At the HSE06 level, Zr3TeSe2 in R32, No. 155 shows a formation energy of -1.4 eV per atom.